Calculated properties

Th₂Se₃ (thorium sesquiselenide) in Pnma by DFT-r2SCAN → density 8.79 g/cm3, signed distance to the hull of all other phases (positive above) -12 meV per atom, E_coh 5.85 eV/atom, total DOS at the Fermi energy 0.47 per eV per atom
Ga2 O3 Ta1 in Pc by DFT-r2SCAN → density 7.30 g/cm3, signed distance to the hull of all other phases (positive above) 62 meV per atom, E_coh 5.73 eV/atom, total DOS at the Fermi energy 0.10 per eV per atom
Rh1 S4 V1 in Pnma by r2SCAN+rVV10 → density 4.70 g/cm3, signed distance to the hull of all other phases (positive above) 60 meV per atom, E_coh 4.62 eV/atom, total DOS at the Fermi energy 0.11 per eV per atom
WMn2B2C in Cmmm by DFT-r2SCAN → density 9.99 g/cm3, signed distance to the hull of all other phases (positive above) 83 meV per atom, E_coh 6.01 eV/atom, total DOS at the Fermi energy 0.31 per eV per atom
CrB-type nickel monoboride by DFT-r2SCAN → density 7.31 g/cm3, signed distance to the hull of all other phases (positive above) 2 meV per atom, E_coh 5.67 eV/atom, total DOS at the Fermi energy 0.26 per eV per atom [expt.: density = 7.13 g/cm³ (CrB type)]
Mo1 O12 Ru2 Sr4 in R3̄ by DFT-r2SCAN → density 5.77 g/cm3, E_coh 5.45 eV/atom
Al2 Ba1 O6 Te1 in Pmn2₁ by DFT-r2SCAN → density 3.30 g/cm3, signed distance to the hull of all other phases (positive above) 124 meV per atom, E_coh 5.44 eV/atom
Al1 Fe1 N4 Sc1 V1 in Cm by DFT-r2SCAN → density 4.70 g/cm3, signed distance to the hull of all other phases (positive above) 76 meV per atom, E_coh 5.77 eV/atom, total DOS at the Fermi energy 0.17 per eV per atom
Sn in P6122, no spin by DFT-r2SCAN → density 5.17 g/cm3, E_coh 3.22 eV/atom [expt.: Sn (I41/amd): cohesive energy = 3.12 eV per atom (sublimation energy); Sn (white (β), I41/amd): density = 7.28 g/cm³ (298 K)]
Cd1 F2 Na2 O1 in I4/mmm by r2SCAN+rVV10 → density 4.77 g/cm3, signed distance to the hull of all other phases (positive above) 58 meV per atom, E_coh 3.74 eV/atom
Fe2 O5 Si1 Sr1 in P2₁2₁2₁ by r2SCAN+U → density 4.33 g/cm3, signed distance to the hull of all other phases (positive above) 96 meV per atom
C1 Cr2 Mg1 in P6₃/mmc by DFT-PBEsol → density 4.90 g/cm3, signed distance to the hull of all other phases (positive above) 178 meV per atom, total DOS at the Fermi energy 0.91 per eV per atom
Ir1 O4 Si1 in P2₁ by DFT-r2SCAN → density 7.00 g/cm3, signed distance to the hull of all other phases (positive above) 83 meV per atom, E_coh 5.76 eV/atom, total DOS at the Fermi energy 0.26 per eV per atom
Ag1 In1 Se4 Zn2 in Pc by r2SCAN+rVV10 → density 5.59 g/cm3, signed distance to the hull of all other phases (positive above) 11 meV per atom, E_coh 3.15 eV/atom
Co1 Hf1 S3 in C2/m by r2SCAN+rVV10 → density 5.41 g/cm3, signed distance to the hull of all other phases (positive above) 103 meV per atom, E_coh 5.36 eV/atom
Mg2Sc2Te5 in C2/m by r2SCAN+rVV10 → density 5.03 g/cm3, signed distance to the hull of all other phases (positive above) 33 meV per atom, E_coh 3.96 eV/atom
Co1 Cu1 Ni1 S4 Sn1 in P4̄2₁m by r2SCAN+rVV10 → density 4.74 g/cm3, signed distance to the hull of all other phases (positive above) 84 meV per atom, E_coh 4.15 eV/atom, total DOS at the Fermi energy 0.19 per eV per atom
B3 Bi1 Sc4 in P321 by DFT-r2SCAN → density 4.63 g/cm3, signed distance to the hull of all other phases (positive above) 152 meV per atom, E_coh 5.22 eV/atom, total DOS at the Fermi energy 0.52 per eV per atom
Mo1 O7 Sb1 Y1 in P2₁/c by r2SCAN+rVV10 → density 5.55 g/cm3, signed distance to the hull of all other phases (positive above) 21 meV per atom, E_coh 5.74 eV/atom
CoTi2Te5 in Cmcm by r2SCAN+rVV10 → density 6.06 g/cm3, signed distance to the hull of all other phases (positive above) 64 meV per atom, E_coh 4.01 eV/atom, total DOS at the Fermi energy 0.27 per eV per atom
N2 Ni1 Zr1 in Cmcm by DFT-r2SCAN → density 6.78 g/cm3, E_coh 5.92 eV/atom, total DOS at the Fermi energy 0.309 per eV per atom
Ir2 O6 Pt1 in Pmn2₁ by DFT-r2SCAN → density 11.70 g/cm3, signed distance to the hull of all other phases (positive above) 3 meV per atom, E_coh 4.95 eV/atom, total DOS at the Fermi energy 0.32 per eV per atom
Gd₂Mo₃O₁₂ (gadolinium molybdate) in Pba2 by DFT-r2SCAN → density 4.53 g/cm3, signed distance to the hull of all other phases (positive above) 9 meV per atom, E_coh 6.16 eV/atom [expt.: Gd2Mo3O12 (phase not stated): density = 4.6 g/cm³]
Au1 In2 Zr2 in P4̄m2 by DFT-r2SCAN → density 9.28 g/cm3, signed distance to the hull of all other phases (positive above) 72 meV per atom, E_coh 4.39 eV/atom, total DOS at the Fermi energy 0.34 per eV per atom